First-principles data

With PBEsol on HSE06 geometries, we obtain for a pair made of a nitrogen dopant on an oxygen site and a gallium dopant on an aluminum site in alpha-Al2O3 [R-3c] (charge 0, spin 1/2, about C1 symmetry, nucleus: Al with 5 O at 1.86 to 2.00 Å and 1 N at 1.89 Å, 1.89 Å from the atom with the most spin) (remark: the isotropic part lacks core polarization) an isotropic ²⁷Al hyperfine coupling a of -19.9 MHz and an axial ²⁷Al hyperfine coupling b (A∥ = a + 2b) of 1.31 MHz.